We ran LDA+U+SOC on CaMg2Ge2 (space group I4/mmm) (on the lattice of BaMg2Ge2) and found that its density of states within about 0.2 eV of the Fermi level is 0.332 states/eV per atom.
When In2Se (space group C2/m) is calculated with mTASK, the density of states within about 0.2 eV of the Fermi level is 0.072 states/eV per atom.
We ran HISS on Au8Ag (space group I4/mmm) (-1% uniaxial deformation along [110]) and found that its density of states within about 0.2 eV of the Fermi level is 0.220 states/eV per atom.
We ran DFT (PBEsol) on TiCo4Ge3 (space group I4/mmm) (at 9 GPa) and found that its density of states within about 0.2 eV of the Fermi level is 0.909 states/eV per atom, its spin polarisation near the Fermi level is -49.53 % and its largest spin moment on one atom is 0.573 μB.
We ran DFT (PBEsol) on Ca2Zn4AlGa3 (space group C222) and found that its density of states within about 0.2 eV of the Fermi level is 0.328 states/eV per atom, its shear modulus (Hill average) is 37.72 GPa, its Young's modulus (Hill average) is 94.98 GPa, its Poisson's ratio (Hill average) is 0.259, its longitudinal speed of sound in a polycrystal is 4.723 km/s and its transverse speed of sound in a polycrystal is 2.693 km/s.
We ran r2SCAN meta-GGA on beta-WB (+1.6% [010] uniaxial strain, lateral dimensions fixed) and found that its density of states within about 0.2 eV of the Fermi level is 0.393 states/eV per atom, its mean Fermi velocity is 6.714 10⁵ m/s, its energy relative to the unstrained cell is 4.505 meV/atom and its uniaxial stress, positive in tension is 8.244 GPa.
We ran WC on CaMgAu4 (space group F-43m) and found that its density of states within about 0.2 eV of the Fermi level is 0.540 states/eV per atom.
We ran r2SCAN meta-GGA on BePb3S3Se (space group Pmmm) and found that its density of states within about 0.2 eV of the Fermi level is 0.086 states/eV per atom.
When VPt2Ge (space group I4/mmm) is calculated with r2SCAN meta-GGA (remark: not the ground state), the density of states within about 0.2 eV of the Fermi level is 0.574 states/eV per atom, the mean Fermi velocity is 4.320 10⁵ m/s, the spin polarisation near the Fermi level is 7.27 % and the largest spin moment on one atom is 1.441 μB.
When USb (space group Fm-3m) is calculated with optB86b-vdW, the density of states within about 0.2 eV of the Fermi level is 3.567 states/eV per atom, the mean Fermi velocity is 0.892 10⁵ m/s, the spin polarisation near the Fermi level is 86.50 % and the largest spin moment on one atom is 2.394 μB. Experiment gives it an ordered moment of 2.82 μB (NaCl type, for U, extrapolated to 0 K, neutron diffraction).
We ran DFT-LDA on Y4Li2InGa (space group R-3m) (lattice parameters set to Y4Ag2InGa values) and found that its density of states within about 0.2 eV of the Fermi level is 0.811 states/eV per atom.
When In2BiSb (space group P2_1/m) (+1.5% (100) biaxial strain) is calculated with DFT (PBEsol), the density of states within about 0.2 eV of the Fermi level is 0.373 states/eV per atom and the mean in-plane stress, positive in tension is 0.638 GPa.
We ran LAK on Ti3Cu (space group Pm-3m) and found that its density of states within about 0.2 eV of the Fermi level is 1.516 states/eV per atom and its mean Fermi velocity is 1.634 10⁵ m/s.
When Sr2ErPt4Ga3 (space group P-4m2) is calculated with DFT (PBEsol), the density of states within about 0.2 eV of the Fermi level is 1.017 states/eV per atom, the spin polarisation near the Fermi level is -50.24 % and the largest spin moment on one atom is 2.556 μB.
We ran r2SCAN meta-GGA on AlMoN2 (space group Pmma) (on the lattice of VMoN2) and found that its density of states within about 0.2 eV of the Fermi level is 0.364 states/eV per atom.
When HfCoNi4 (space group F-43m) is calculated with DFT (PBEsol), the density of states within about 0.2 eV of the Fermi level is 1.298 states/eV per atom, the spin polarisation near the Fermi level is -58.64 % and the largest spin moment on one atom is 1.615 μB.
We ran TM on Zr2Fe2In (space group P4/mbm) and found that its density of states within about 0.2 eV of the Fermi level is 0.799 states/eV per atom, its spin polarisation near the Fermi level is -3.45 % and its largest spin moment on one atom is 1.788 μB.
When Co2TaSi2 (space group I4/mmm) (+1.2% (100) biaxial strain) is calculated with SG4, the density of states within about 0.2 eV of the Fermi level is 0.471 states/eV per atom, the energy relative to the unstrained cell is 4.084 meV/atom and the mean in-plane stress, positive in tension is 4.447 GPa.
When CrCu2ZnN (space group P4/mmm) is calculated with r2SCAN meta-GGA, the density of states within about 0.2 eV of the Fermi level is 0.345 states/eV per atom, the spin polarisation near the Fermi level is 8.18 % and the largest spin moment on one atom is 2.725 μB.
When SrTiSb (space group I4/mmm) is calculated with r2SCAN meta-GGA, the density of states within about 0.2 eV of the Fermi level is 0.971 states/eV per atom.
When Mg2Y3Al (space group P-3m1) is calculated with HSE12s, the density of states within about 0.2 eV of the Fermi level is 0.732 states/eV per atom.
We ran r2SCAN meta-GGA on Sc4In3Te (space group Cmmm) (on the lattice of Sc4Bi3Te) and found that its density of states within about 0.2 eV of the Fermi level is 0.809 states/eV per atom.
We ran DFT (PBEsol) on PbHg2ZnTe4 (space group R3m) and found that its density of states within about 0.2 eV of the Fermi level is 0.366 states/eV per atom.
We ran SCAN+rVV10 on AuBi (space group Pmma) and found that its density of states within about 0.2 eV of the Fermi level is 0.504 states/eV per atom.
We ran DFT-LDA on alpha-Ta2C (space group P-3m1) (-3% biaxial strain in the (10-10) plane) and found that its density of states within about 0.2 eV of the Fermi level is 0.260 states/eV per atom.
We ran DFT (PBEsol) on Ti2Ru3IrCo2 (space group Pmm2) and found that its density of states within about 0.2 eV of the Fermi level is 1.221 states/eV per atom, its spin polarisation near the Fermi level is -3.37 % and its largest spin moment on one atom is 0.145 μB.
When Ru4NiAl5 (space group C2/m) (+3% uniaxial deformation along [010]) is calculated with r2SCAN+rVV10, the density of states within about 0.2 eV of the Fermi level is 0.441 states/eV per atom, the energy relative to the unstrained cell is 11.22 meV/atom and the uniaxial stress, positive in tension is 9.218 GPa.
We ran r2SCAN meta-GGA on hexagonal Ni3N (-2% uniaxial deformation along [11-20]) and found that its density of states within about 0.2 eV of the Fermi level is 0.563 states/eV per atom, its energy relative to the unstrained cell is 2.446 meV/atom and its uniaxial stress, positive in tension is -3.965 GPa.
We ran r2SCAN meta-GGA on SrTi2HfO6 (space group P4/mmm) (at 2 GPa) and found that its density of states within about 0.2 eV of the Fermi level is 0.462 states/eV per atom.
When TaW7 (space group P4/mmm) is calculated with DFT (PBEsol), the density of states within about 0.2 eV of the Fermi level is 0.355 states/eV per atom.
When Sc4LiAg3 (space group P4/mmm) is calculated with rev-vdW-DF2, the density of states within about 0.2 eV of the Fermi level is 0.934 states/eV per atom.
When PtPd2Al (space group Fmmm) (-1% uniaxial strain along [100]) is calculated with r2SCAN meta-GGA, the density of states within about 0.2 eV of the Fermi level is 0.570 states/eV per atom, the energy relative to the unstrained cell is 0.267 meV/atom and the uniaxial stress, positive in tension is -0.490 GPa.